Relaxed structures from a DFT study of these cases:
- the reaction Zn* + F* + HBr(g) → ZnBr* + HF(g) at the added Zn atom (originally bonded to 5 F) on ZnF2(110) with one added ZnF2 unit
- the reaction ZnBr* + F* → ZnFBr(g) at the added Zn atom (originally bonded to 5 F) on ZnF2(110) with one added ZnF2 unit
- the reaction Zn* + 2 F* → ZnF2(g) at the added Zn atom (originally bonded to 5 F) on ZnF2(110) with one added ZnF2 unit
- the reaction Zn* + 2 F* + HBr(g) → ZnFBr(g) + HF(g) at the added Zn atom (originally bonded to 5 F) on ZnF2(110) with one added ZnF2 unit
- the etch reaction ZnF2(s) + HBr(g) → ZnFBr(g) + HF(g) of bulk ZnF2 (P42/mnm)
- the reaction Zn* + F* + SiBr4(g) → ZnBr* + SiFBr3(g) at the added Zn atom (originally bonded to 5 F) on ZnF2(110) with one added ZnF2 unit
- the reaction Zn* + 2 F* + SiBr4(g) → ZnFBr(g) + SiFBr3(g) at the added Zn atom (originally bonded to 5 F) on ZnF2(110) with one added ZnF2 unit
- the added Zn atom (originally bonded to 5 F) carrying 1 Br (the surface has 1 F fewer) on ZnF2(110) with one added ZnF2 unit

They can include metastable forms and reference structures, such as a clean host or a free molecule. Learned potentials proposed many of the starting structures, and made any amorphous part.

A slab (BrF97Zn49), relaxed in r2SCAN+rVV10 with the first 40 atoms held:
147
Lattice="13.2354 0 0 6.6177 12.4841 0 0 0 30" pbc="T T F"
F 0.038 0 6
F 6.654 0 6
F 6.655 3.121 6
F 13.273 3.121 6
F 6.655 6.242 6
F 13.272 6.242 6
F 6.656 9.364 6
F 13.272 9.363 6
F 4.474 1.561 6.997
F 11.092 1.561 6.997
F 4.474 4.682 6.997
F 11.091 4.682 6.997
F 4.474 7.803 6.997
F 11.091 7.803 6.997
F 11.091 10.924 6.997
F 17.709 10.924 6.997
Zn 6.56 1.561 7.133
Zn 13.178 1.561 7.133
Zn 6.56 4.682 7.133
Zn 13.178 4.682 7.133
Zn 6.56 7.803 7.133
Zn 13.178 7.803 7.133
Zn 6.56 10.924 7.133
Zn 13.178 10.924 7.133
F 2.024 1.561 7.246
F 8.642 1.561 7.245
F 8.642 4.682 7.246
F 15.259 4.682 7.246
F 8.642 7.803 7.246
F 15.259 7.803 7.245
F 8.642 10.924 7.246
F 15.259 10.924 7.246
Zn 3.267 0 7.312
Zn 9.885 0 7.311
Zn 3.267 3.121 7.311
Zn 9.884 3.121 7.311
Zn 9.884 6.242 7.312
Zn 16.502 6.242 7.311
Zn 9.884 9.363 7.312
Zn 16.502 9.363 7.311
F 13.077 6.256 8.545
F 13.077 9.349 8.543
F 13.079 0.001 8.557
F 6.462 3.122 8.557
F 13.082 3.13 8.559
F 6.463 6.246 8.56
F 6.463 9.361 8.56
F 13.078 12.478 8.556
F 10.023 0.003 9.26
F 3.4 3.122 9.261
F 10.023 3.143 9.261
F 3.373 6.246 9.267
F 10.031 6.277 9.29
F 10.028 9.334 9.292
F 16.609 9.357 9.266
F 10.018 12.458 9.263
F 1.318 1.56 10.422
F 7.935 1.558 10.423
F 7.935 4.686 10.448
F 14.557 4.682 10.428
F 14.559 10.932 10.408
Zn 3.307 1.558 10.534
Zn 9.923 1.562 10.54
Zn 13.222 6.221 10.509
F 7.939 7.803 10.493
F 14.542 7.799 10.51
Zn 13.226 9.388 10.502
F 7.933 10.92 10.456
Zn 6.614 0.011 10.564
Zn 6.619 3.124 10.56
Zn 13.236 3.109 10.565
Zn 3.308 4.678 10.556
Zn 9.924 4.701 10.582
Zn 6.617 6.242 10.561
Zn 16.544 7.802 10.557
Zn 6.615 9.362 10.56
Zn 9.921 10.9 10.599
Zn 16.542 10.927 10.553
Zn 6.616 12.482 10.558
F 5.293 1.563 10.664
F 11.91 1.562 10.666
F 5.287 4.677 10.653
F 11.924 4.676 10.67
F 5.286 7.801 10.651
Zn 9.928 7.811 10.681
F 11.921 10.929 10.666
F 18.52 10.928 10.65
F 11.948 7.804 10.75
F 3.21 0.032 11.826
F 9.814 3.093 11.824
F 3.202 3.128 11.855
F 9.861 6.211 11.914
F 16.466 6.241 11.86
F 9.856 9.395 11.935
F 16.463 9.364 11.858
F 16.439 12.475 11.856
F 13.454 6.148 12.544
F 13.48 9.476 12.513
F 0.107 0.022 12.555
F 6.796 0.016 12.567
F 6.734 3.103 12.557
F 13.429 3.098 12.567
F 6.677 6.216 12.555
F 6.665 9.382 12.554
Zn 13.418 7.819 13.58
F 11.271 4.597 13.711
F 11.33 7.838 13.696
F 11.26 10.977 13.744
Zn 3.379 0.034 13.776
Zn 3.301 3.137 13.808
Zn 9.988 3.082 13.776
Zn 3.407 6.235 13.805
Zn 16.632 9.369 13.803
Zn 16.549 12.467 13.809
F 11.211 1.534 13.89
F 4.59 1.587 13.885
F 4.57 4.653 13.928
Zn 9.919 6.179 13.927
F 8.735 7.799 13.877
F 17.811 10.944 13.926
Zn 6.667 1.547 13.998
Zn 13.286 1.572 14.002
F 8.732 4.563 14.035
Zn 6.678 4.655 13.99
Zn 13.256 4.68 13.997
F 4.6 7.806 13.963
Zn 6.708 7.803 13.98
F 15.384 7.796 14.038
Zn 9.918 9.412 13.99
Zn 6.675 10.949 13.98
Zn 13.263 10.918 14.005
F 8.726 11.042 13.992
F 8.749 1.525 14.13
F 2.132 1.588 14.136
F 15.333 4.745 14.149
F 15.344 10.867 14.154
F 13.192 0.017 15.134
F 6.57 3.098 15.134
F 13.215 3.157 15.15
F 6.619 6.23 15.105
F 13.143 6.457 15.137
F 13.163 9.159 15.08
F 6.646 9.378 15.106
F 13.203 12.451 15.147
F 10.488 6.264 15.762
Zn 11.739 7.723 15.817
Br 10.274 9.447 16.471

A slab (BrF97Zn49), relaxed in r2SCAN+rVV10 with the first 40 atoms held:
147
Lattice="13.2354 0 0 6.6177 12.4841 0 0 0 30" pbc="T T F"
F 0.038 0 6
F 6.654 0 6
F 6.655 3.121 6
F 13.273 3.121 6
F 6.655 6.242 6
F 13.272 6.242 6
F 6.656 9.364 6
F 13.272 9.363 6
F 4.474 1.561 6.997
F 11.092 1.561 6.997
F 4.474 4.682 6.997
F 11.091 4.682 6.997
F 4.474 7.803 6.997
F 11.091 7.803 6.997
F 11.091 10.924 6.997
F 17.709 10.924 6.997
Zn 6.56 1.561 7.133
Zn 13.178 1.561 7.133
Zn 6.56 4.682 7.133
Zn 13.178 4.682 7.133
Zn 6.56 7.803 7.133
Zn 13.178 7.803 7.133
Zn 6.56 10.924 7.133
Zn 13.178 10.924 7.133
F 2.024 1.561 7.246
F 8.642 1.561 7.245
F 8.642 4.682 7.246
F 15.259 4.682 7.246
F 8.642 7.803 7.246
F 15.259 7.803 7.245
F 8.642 10.924 7.246
F 15.259 10.924 7.246
Zn 3.267 0 7.312
Zn 9.885 0 7.311
Zn 3.267 3.121 7.311
Zn 9.884 3.121 7.311
Zn 9.884 6.242 7.312
Zn 16.502 6.242 7.311
Zn 9.884 9.363 7.312
Zn 16.502 9.363 7.311
F 13.081 9.346 8.549
F 13.085 0.003 8.555
F 6.46 3.122 8.554
F 13.082 3.135 8.558
F 6.467 6.245 8.559
F 13.087 6.251 8.561
F 6.464 9.361 8.559
F 13.082 12.479 8.553
F 10.016 0.005 9.259
F 3.382 3.124 9.261
F 10.029 3.147 9.263
F 3.361 6.244 9.266
F 10.026 6.271 9.29
F 10.026 9.329 9.288
F 16.602 9.356 9.265
F 10.015 12.462 9.261
F 1.314 1.564 10.426
F 7.935 1.567 10.424
F 14.557 10.928 10.415
Zn 3.304 1.556 10.537
Zn 9.923 1.564 10.541
F 7.932 4.683 10.454
F 14.544 4.691 10.479
Zn 13.219 6.229 10.549
F 7.936 7.804 10.5
F 14.537 7.79 10.53
Zn 13.222 9.383 10.516
F 7.934 10.913 10.455
Zn 6.618 0.011 10.557
Zn 6.611 3.124 10.555
Zn 13.226 3.109 10.553
Zn 3.303 4.679 10.556
F 5.281 4.678 10.64
Zn 9.92 4.701 10.585
Zn 6.612 6.242 10.56
F 5.282 7.8 10.639
Zn 16.539 7.803 10.556
Zn 6.608 9.362 10.559
Zn 9.924 10.902 10.584
Zn 16.541 10.93 10.551
F 18.52 10.933 10.638
Zn 6.62 12.479 10.557
F 5.29 1.56 10.653
F 11.91 1.554 10.657
F 11.924 4.686 10.696
Zn 9.923 7.802 10.678
F 11.941 7.795 10.749
F 11.922 10.935 10.656
F 3.193 0.025 11.822
F 3.213 3.124 11.848
F 9.841 3.096 11.829
F 9.857 6.205 11.919
F 16.47 6.242 11.855
F 9.891 9.397 11.916
F 16.476 9.368 11.85
F 16.434 12.479 11.852
F 13.449 9.465 12.521
F 0.116 0.005 12.556
F 6.798 0.026 12.557
F 6.709 3.107 12.552
F 13.385 3.081 12.557
F 6.655 6.216 12.552
F 6.637 9.387 12.553
F 13.41 6.177 12.651
F 11.336 7.761 13.741
Zn 13.376 7.865 13.699
Zn 3.345 0.03 13.777
Zn 3.332 3.124 13.801
Zn 9.993 3.084 13.785
F 11.245 4.621 13.813
Zn 3.367 6.236 13.799
F 8.706 7.846 13.807
Zn 16.638 9.377 13.796
F 11.241 11.009 13.75
Zn 16.528 12.469 13.807
F 11.203 1.522 13.884
F 4.586 1.574 13.874
F 4.562 4.673 13.944
Zn 9.845 6.193 13.937
Zn 9.929 9.419 13.945
F 17.804 10.954 13.916
Zn 13.279 1.518 13.995
Zn 6.662 1.568 13.989
F 8.707 4.548 13.999
Zn 13.248 4.598 13.967
Zn 6.66 4.662 13.992
F 4.577 7.791 13.977
Zn 6.69 7.8 13.978
F 15.363 7.826 13.992
Zn 6.668 10.922 13.994
F 8.717 11.02 14.037
Zn 13.249 10.96 13.99
F 8.743 1.542 14.124
F 2.126 1.585 14.119
F 15.333 4.701 14.083
F 15.338 10.871 14.141
F 6.606 0.004 15.142
F 6.53 3.109 15.135
F 13.213 3.084 15.141
F 6.659 6.234 15.108
F 13.071 9.277 15.081
F 6.59 9.358 15.117
F 19.8 12.469 15.148
F 10.183 6.43 15.808
F 10.386 9.277 15.836
Zn 11.534 7.802 15.912
Br 13.395 6.319 15.991

A slab (BrF97Zn49), relaxed in r2SCAN+rVV10 with the first 40 atoms held:
147
Lattice="13.2354 0 0 6.6177 12.4841 0 0 0 30" pbc="T T F"
F 0.038 0 6
F 6.654 0 6
F 6.655 3.121 6
F 13.273 3.121 6
F 6.655 6.242 6
F 13.272 6.242 6
F 6.656 9.364 6
F 13.272 9.363 6
F 4.474 1.561 6.997
F 11.092 1.561 6.997
F 4.474 4.682 6.997
F 11.091 4.682 6.997
F 4.474 7.803 6.997
F 11.091 7.803 6.997
F 11.091 10.924 6.997
F 17.709 10.924 6.997
Zn 6.56 1.561 7.133
Zn 13.178 1.561 7.133
Zn 6.56 4.682 7.133
Zn 13.178 4.682 7.133
Zn 6.56 7.803 7.133
Zn 13.178 7.803 7.133
Zn 6.56 10.924 7.133
Zn 13.178 10.924 7.133
F 2.024 1.561 7.246
F 8.642 1.561 7.245
F 8.642 4.682 7.246
F 15.259 4.682 7.246
F 8.642 7.803 7.246
F 15.259 7.803 7.245
F 8.642 10.924 7.246
F 15.259 10.924 7.246
Zn 3.267 0 7.312
Zn 9.885 0 7.311
Zn 3.267 3.121 7.311
Zn 9.884 3.121 7.311
Zn 9.884 6.242 7.312
Zn 16.502 6.242 7.311
Zn 9.884 9.363 7.312
Zn 16.502 9.363 7.311
F 13.082 6.249 8.544
F 13.086 9.356 8.546
F 13.071 0.006 8.555
F 6.462 3.118 8.561
F 13.078 3.125 8.556
F 6.458 6.242 8.56
F 6.459 9.361 8.557
F 13.076 12.48 8.565
F 3.416 0.011 9.259
F 10.021 0.006 9.266
F 3.403 3.116 9.267
F 10.015 3.142 9.273
F 3.38 6.249 9.267
F 10.034 6.25 9.287
F 10.042 9.323 9.264
F 16.616 9.361 9.268
F 1.324 1.554 10.435
F 7.935 1.558 10.443
F 7.936 4.685 10.45
F 14.56 4.67 10.421
F 7.929 10.933 10.404
F 14.559 10.933 10.422
Zn 13.232 6.223 10.509
F 7.944 7.794 10.46
F 14.547 7.808 10.498
Zn 13.237 9.386 10.519
Zn 9.92 10.922 10.507
Zn 6.615 0.007 10.576
Zn 3.308 1.563 10.572
Zn 9.922 1.568 10.554
Zn 6.62 3.125 10.564
Zn 13.233 3.108 10.552
Zn 3.311 4.679 10.556
Zn 9.922 4.701 10.614
Zn 6.619 6.243 10.564
Zn 9.936 7.771 10.646
Zn 16.548 7.806 10.564
Zn 6.627 9.361 10.555
Zn 16.546 10.93 10.559
Zn 19.846 12.482 10.558
F 5.294 1.563 10.689
F 11.91 1.556 10.674
F 5.291 4.679 10.664
F 11.922 4.675 10.676
F 5.293 7.806 10.664
F 11.947 7.808 10.7
F 11.917 10.922 10.673
F 18.526 10.923 10.665
F 9.777 9.414 11.806
F 9.839 12.473 11.843
F 3.211 3.128 11.866
F 9.832 3.103 11.86
F 9.841 6.213 11.943
F 16.46 6.239 11.857
F 16.461 9.37 11.861
F 16.435 12.481 11.863
F 13.45 6.15 12.518
F 6.768 3.119 12.562
F 13.404 3.084 12.553
F 6.715 6.236 12.561
F 6.726 9.377 12.551
F 13.471 9.478 12.551
F 6.764 12.48 12.559
F 13.386 12.477 12.582
F 11.297 7.889 13.454
Zn 13.315 7.803 13.635
Zn 3.358 3.12 13.821
Zn 9.976 3.127 13.814
F 11.277 4.647 13.842
Zn 3.372 6.236 13.808
Zn 9.983 9.364 13.753
Zn 16.609 9.362 13.813
Zn 9.957 12.482 13.796
Zn 16.549 12.478 13.819
F 4.594 1.539 13.89
F 11.205 1.557 13.904
F 4.592 4.666 13.914
F 4.577 7.796 13.939
F 11.229 10.915 13.899
F 17.802 10.948 13.896
Zn 6.672 1.535 13.995
Zn 13.285 1.55 14.002
Zn 13.3 4.637 13.951
Zn 6.714 4.67 13.997
Zn 10.049 6.283 14.013
Zn 6.701 7.798 13.987
F 15.338 7.808 14.03
F 8.758 7.865 13.998
Zn 6.675 10.921 13.982
F 8.751 1.546 14.127
F 2.142 1.572 14.112
F 8.793 4.668 14.127
F 15.363 4.704 14.127
F 8.768 10.93 14.101
Zn 13.272 10.881 14.056
F 15.34 10.868 14.185
F 6.585 3.097 15.117
F 13.24 3.129 15.134
F 6.617 6.236 15.115
F 13.216 6.347 15.066
F 12.974 9.118 15.124
F 6.556 9.364 15.107
F 13.21 12.441 15.15
F 19.84 12.475 15.127
F 10.628 6.886 15.777
Zn 12.301 7.49 16.451
Br 13.122 7.9 18.475
